PBE predicts that Hf3Zr2C2N3 in R3m has a density of states within about 0.2 eV of the Fermi energy of 0.239 states/eV per atom.
PBEsol gives WMo in Cmme (at 12 GPa) a density of states within about 0.2 eV of the Fermi energy of 0.546 states/eV per atom and a mean Fermi speed of 7.598 10⁵ m/s.
PBEsol predicts that CrNiSb in P6̄2m, #189 has a density of states within about 0.2 eV of the Fermi energy of 0.454 states/eV per atom, a near-EF spin polarization of 11.05 % and a largest atomic spin magnetic moment of 3.077 Bohr magnetons.
PBE predicts that Sr₂TiNbO₆ in P4/mmm, #123 (+1% uniaxial strain along [100]) has a density of states within about 0.2 eV of the Fermi energy of 0.206 states/eV per atom, a total energy per atom referenced to zero strain of 1.027 meV per atom and an applied uniaxial stress (σ > 0 for tension) of 2.781 GPa.
vdW-DF-cx predicts that AuSbSn2 in P-3m1 has a density of states within about 0.2 eV of the Fermi energy of 0.461 states/eV per atom.
TPSS predicts that CuInO₂ in P4mm, #99 (at 4 GPa) has a density of states within about 0.2 eV of the Fermi energy of 0.293 states/eV per atom and a mean Fermi speed of 5.687 10⁵ m/s.
PBEsol gives SnGe in P6₃mc, #186 (remark: doubtful) a density of states within about 0.2 eV of the Fermi energy of 0.042 states/eV per atom.
PBE gives ScNi₅ in P6/mmm, #191 a density of states within about 0.2 eV of the Fermi energy of 1.003 states/eV per atom, a near-EF spin polarization of -29.24 % and a largest atomic spin magnetic moment of 0.365 Bohr magnetons.
PBE gives In₃GaN₄ in Pm3̄m, #221 (remark: doubtful) a density of states within about 0.2 eV of the Fermi energy of 0.108 states/eV per atom.
PBE predicts that RuCoAg2 in Fm-3m has a density of states within about 0.2 eV of the Fermi energy of 1.135 states/eV per atom, a mean Fermi speed of 2.841 10⁵ m/s, a near-EF spin polarization of -70.28 %, a largest atomic spin magnetic moment of 1.893 Bohr magnetons, a ħω_p (directional average) of 5.157 eV and a direction-averaged ρλ of 7.816 10⁻¹⁶ Ω m².
r2SCAN+rVV10 gives TaRuN in P4/nmm, #129 a density of states within about 0.2 eV of the Fermi energy of 0.578 states/eV per atom.
TPSS predicts that InAlSb₂ in Amm2, #38 has a density of states within about 0.2 eV of the Fermi energy of 0.453 states/eV per atom and a mean Fermi speed of 7.228 10⁵ m/s.
rev-vdW-DF2 gives Hf₂Si₃C₄Ge in R3m, #160 (+1.5% biaxial strain in the (0001) plane) a density of states within about 0.2 eV of the Fermi energy of 0.172 states/eV per atom, a total energy per atom referenced to zero strain of 6.117 meV per atom and an average of the two in-plane principal stresses (tension taken as positive) of 4.707 GPa.
r2SCAN gives VNiSi in F4̄3m, #216 (on the lattice of TaNiSi) a density of states within about 0.2 eV of the Fermi energy of 1.212 states/eV per atom, a mean Fermi speed of 1.308 10⁵ m/s, a near-EF spin polarization of 99.12 % and a largest atomic spin magnetic moment of 1.087 Bohr magnetons.
rev-vdW-DF2 gives TiPtTe4 in P2/m a density of states within about 0.2 eV of the Fermi energy of 0.616 states/eV per atom.
PBEsol gives ScNbCS in R3m, #160 a density of states within about 0.2 eV of the Fermi energy of 0.308 states/eV per atom and a mean Fermi speed of 3.235 10⁵ m/s.
PBEsol gives cubic YH₃ (+2.4% biaxial strain in the (001) plane) a density of states within about 0.2 eV of the Fermi energy of 0.076 states/eV per atom, a total energy per atom referenced to zero strain of 0.982 meV per atom and an average of the two in-plane principal stresses (tension taken as positive) of 1.482 GPa.
r2SCAN predicts that a two-dimensional crystal of HfTaSe₄ has a density of states within about 0.2 eV of the Fermi energy of 0.363 states/eV per atom.
SCAN predicts that PbSnBi₂ in P3m1, #156 has a density of states within about 0.2 eV of the Fermi energy of 0.272 states/eV per atom.
PBE gives CrTi2HfN4 in Pmmm (+1% biaxial strain in the (001) plane) a density of states within about 0.2 eV of the Fermi energy of 0.400 states/eV per atom, a near-EF spin polarization of -5.83 % and a largest atomic spin magnetic moment of 2.015 Bohr magnetons.
LDA predicts that PbSiCSn in Pmm2, #25 (on the lattice of GeSiCSn) has a density of states within about 0.2 eV of the Fermi energy of 0.259 states/eV per atom and a mean Fermi speed of 8.547 10⁵ m/s.
LDA predicts that NbRe in Cmmm has a density of states within about 0.2 eV of the Fermi energy of 0.596 states/eV per atom and a mean Fermi speed of 6.918 10⁵ m/s.
LAK gives W₃Ge₂Si₄ in Cm, #8 (remark: doubtful) a density of states within about 0.2 eV of the Fermi energy of 0.073 states/eV per atom.
optB88-vdW gives WC-type NbN (-1% biaxial strain in the (0001) plane) a density of states within about 0.2 eV of the Fermi energy of 0.110 states/eV per atom, a total energy per atom referenced to zero strain of 5.111 meV per atom and an average of the two in-plane principal stresses (tension taken as positive) of -7.579 GPa.